binary-encounter-Bethe (BEB) theory on Hartree-Fock orbitals with an ωB97M-V threshold predicts that gaseous ZrF(NMe2) (name: (dimethylamido)fluorozirconium) (remark: not checked against measurements; Hartree-Fock's electronic state may differ from DFT's; a ground state's spin is unsure) has a Maxwellian EII rate coefficient at kT_e = 2 eV of 1.6e-15 m³/s, a Maxwellian EII rate coefficient at kT_e = 3 eV of 6.7e-15 m³/s, a Maxwellian EII rate coefficient at kT_e = 5 eV of 2.8e-14 m³/s and a Maxwellian EII rate coefficient at kT_e = 10 eV of 1.1e-13 m³/s.